## gas-phase dissociative ionization e⁻ + HfMeCl2 → HfMeCl⁺ + Cl + 2 e⁻
CCSD(T)//ωB97X-D3(BJ) results
remark: not checked against measurements
thermodynamic threshold energy at 0 K: 12.23 eV

## Ru (0001), bare, pentakis(dimethylamido)tantalum adsorbed on a full inhibitor layer of (dimethylamino)trimethylsilane (bound by SiMe3(NMe2) → SiC5H14N* + ½ H2; 1.9 per nm²), surface cell area 1.57 nm², p = 10 Pa
transition-state theory on rev-vdW-DF2//r2SCAN+rVV10 results
remark: not checked against measurements; with estimated vibrations
log10(θ) at adsorption-desorption equilibrium for the intact molecule, 250 °C, reactions ignored: -11.5